Q: What does r2SCAN+rVV10 give for charge-compensated Al-doped tetragonal ZrO$_2$ (P42/nmc) with Al on 12.5% of cation sites and vacancies on 3.12% of O sites (clamped to the polar phase's (111) plane at 0% biaxial strain, in its own lowest orientation, one quasi-random Zr28Al4O62 cell) (remark: not checked against measurements; the tetragonal cell is distorted, and is tetragonal only on average)?
A: The shortest edge of the pseudocubic cell is 5.046 Å, the middle edge of the pseudocubic cell is 5.084 Å and the longest edge of the pseudocubic cell is 5.194 Å.

Q: What does DFT (r2SCAN) give for polar orthorhombic (Pca21) Hf0.5Zr0.5O2 with Sr on 3.12% of the cation sites and compensating vacancies on 1.56% of the O sites (clamped to the polar phase's (111) plane at 0% biaxial strain, in its own lowest orientation, one quasi-random Zr16Hf15SrO63 cell) (remark: not checked against measurements)?
A: The shortest edge of the pseudocubic cell is 5.060 Å, the middle edge of the pseudocubic cell is 5.102 Å and the longest edge of the pseudocubic cell is 5.275 Å.

Task: estimate the DFT (r2SCAN) result for tetragonal (P42/nmc) Hf0.5Zr0.5O2 with Mg on 6.25% of the cation sites and Nb on 12.5% of the cation sites (stress-free, one quasi-random Hf13Zr13Nb4Mg2O64 cell) (remark: not checked against measurements; the tetragonal cell is distorted, and is tetragonal only on average).
Answer: shortest edge of the pseudocubic cell 5.057 Å, middle edge of the pseudocubic cell 5.065 Å and longest edge of the pseudocubic cell 5.231 Å

Task: estimate the DFT (r2SCAN) result for charge-compensated Ga-doped tetragonal Hf$_{0.25}$Zr$_{0.75}$O$_2$ (P42/nmc) with Ga on 6.25% of cation sites and vacancies on 1.56% of O sites (stress-free, one quasi-random Zr23Hf7Ga2O63 cell) (remark: not checked against measurements).
Answer: shortest edge of the pseudocubic cell 5.074 Å, middle edge of the pseudocubic cell 5.074 Å and longest edge of the pseudocubic cell 5.214 Å

Q: What does r2SCAN+rVV10 give for Pbca-type antipolar ZrO$_2$ with a cation-site Al fraction of 6.25% and a compensating O-site vacancy fraction of 1.56%, dopants filled successively into adjacent cation planes normal to the polar-phase c axis (stress-free, Zr30Al2O63 cell) (remark: not checked against measurements)?
A: The shortest edge of the pseudocubic cell is 5.019 Å, the middle edge of the pseudocubic cell is 5.066 Å and the longest edge of the pseudocubic cell is 5.228 Å.

Task: estimate the DFT (PBEsol) result for tetragonal (P42/nmc) Hf0.25Zr0.75O2 with Si on 6.25% of the cation sites (stress-free, one quasi-random Zr23Hf7Si2O64 cell) (remark: not checked against measurements).
Answer: shortest edge of the pseudocubic cell 5.043 Å, middle edge of the pseudocubic cell 5.056 Å and longest edge of the pseudocubic cell 5.189 Å

Q: What does DFT (PBEsol) give for polar orthorhombic (Pca21) ZrO$_2$ with La on 6.25% of the cation sites and compensating vacancies on 1.56% of the O sites (clamped to the polar phase's (111) plane at +3% biaxial strain, in its own lowest orientation, one quasi-random Zr30La2O63 cell) (remark: not checked against measurements)?
A: The shortest edge of the pseudocubic cell is 5.140 Å, the middle edge of the pseudocubic cell is 5.199 Å and the longest edge of the pseudocubic cell is 5.282 Å.

Task: estimate the hybrid DFT (HSE06) result for monoclinic (P21/c) Hf0.5Zr0.5O2 with Eu on 12.5% of the cation sites and compensating vacancies on 3.12% of the O sites (stress-free, one quasi-random Hf14Zr14Eu4O62 cell) (remark: not checked against measurements).
Answer: shortest edge of the pseudocubic cell 5.192 Å, middle edge of the pseudocubic cell 5.225 Å and longest edge of the pseudocubic cell 5.346 Å

Q: What does DFT (LDA) give for antipolar orthorhombic (Pbca) HfO2 with Lu on 6.25% of the cation sites and compensating vacancies on 1.56% of the O sites (clamped to the polar phase's (001) plane at -2% biaxial strain, in its own lowest orientation, one quasi-random Hf30Lu2O63 cell) (remark: not checked against measurements)?
A: The shortest edge of the pseudocubic cell is 4.888 Å, the middle edge of the pseudocubic cell is 5.085 Å and the longest edge of the pseudocubic cell is 5.194 Å.

Q: What does DFT (PBEsol) give for antipolar orthorhombic (Pbca) ZrO2 with Al on 12.5% of the cation sites and Mo on 6.25% of the cation sites (stress-free, one quasi-random Zr26Al4Mo2O64 cell) (remark: not checked against measurements)?
A: The shortest edge of the pseudocubic cell is 4.978 Å, the middle edge of the pseudocubic cell is 5.026 Å and the longest edge of the pseudocubic cell is 5.195 Å.

Q: What does DFT (PBEsol) give for antipolar orthorhombic (Pbca) ZrO$_2$ co-doped with 6.25 cat.% Sc and 3.12 cat.% W (stress-free, one quasi-random Zr29Sc2WO64 cell) (remark: not checked against measurements)?
A: The shortest edge of the pseudocubic cell is 5.011 Å, the middle edge of the pseudocubic cell is 5.064 Å and the longest edge of the pseudocubic cell is 5.237 Å.

Task: estimate the r2SCAN+rVV10 result for antipolar orthorhombic (Pbca) Hf$_{0.5}$Zr$_{0.5}$O$_2$ co-doped with 6.25 cat.% Al and 6.25 cat.% Ta (clamped to the polar phase's (001) plane at -2% biaxial strain, in its own lowest orientation, one quasi-random Hf14Zr14Al2Ta2O64 cell) (remark: not checked against measurements).
Answer: shortest edge of the pseudocubic cell 4.898 Å, middle edge of the pseudocubic cell 5.147 Å and longest edge of the pseudocubic cell 5.207 Å

Q: What does DFT (PBEsol) give for tetragonal (P42/nmc) Hf0.5Zr0.5O2 with Si on 6.25% of the cation sites and Ce on 6.25% of the cation sites (stress-free, one quasi-random Hf14Zr14Si2Ce2O64 cell) (remark: not checked against measurements; the tetragonal cell is distorted, and is tetragonal only on average)?
A: The shortest edge of the pseudocubic cell is 5.053 Å, the middle edge of the pseudocubic cell is 5.080 Å and the longest edge of the pseudocubic cell is 5.241 Å.

Q: What does DFT (LDA) give for polar orthorhombic (Pca21) Hf0.5Zr0.5O2 with uncompensated vacancies on 1.56% of the O sites (clamped to the polar phase's (111) plane at -2% biaxial strain, in its own lowest orientation, one quasi-random Hf16Zr16O63 cell) (remark: not checked against measurements)?
A: The shortest edge of the pseudocubic cell is 4.968 Å, the middle edge of the pseudocubic cell is 4.969 Å and the longest edge of the pseudocubic cell is 5.151 Å.

Task: estimate the DFT (LDA) result for antipolar orthorhombic (Pbca) HfO2 with Y on 6.25% of the cation sites, Gd on 6.25% of the cation sites and compensating vacancies on 3.12% of the O sites (stress-free, one quasi-random Hf28Y2Gd2O62 cell) (remark: not checked against measurements).
Answer: shortest edge of the pseudocubic cell 5.018 Å, middle edge of the pseudocubic cell 5.065 Å and longest edge of the pseudocubic cell 5.162 Å

Task: estimate the r2SCAN+rVV10 result for orthorhombic antipolar HfO$_2$ (space group No. 61, Pbca) containing yttrium on 6.25% of its cation sites and charge-balancing oxygen vacancies on 1.56% of its O sites (clamped to the polar phase's (111) plane at +1% biaxial strain, in its own lowest orientation, one quasi-random Hf30Y2O63 cell) (remark: not checked against measurements).
Answer: shortest edge of the pseudocubic cell 5.062 Å, middle edge of the pseudocubic cell 5.089 Å and longest edge of the pseudocubic cell 5.247 Å